formula  symmetry  case  theory  calculated energy band gap [eV]
monoclinic Pb3 S2 Te3 Zn2(010)  Cm  slab thickness = 4.1 Å  HISS+SOC  1.9
tetragonal Ag2 Cu1 Mg1  I4/mmm  -  HSE03  0.0